Computed values

Task: estimate the r²SCAN, with a whole hole result for Ga2GeTe (I-42d, #122) (element: Ge, hole: whole).
Answer: Ge K-edge energy at the first inflection point (full core hole) 11120.7 eV, energy of the first absorption maximum at the germanium K edge in the full-core-hole (FCH) approximation 11124.9 eV, Ge K-edge XANES first-peak cross section (full core hole) 0.0266 Mb and energy of the strongest Ge K-edge peak (full core hole) 11124.9 eV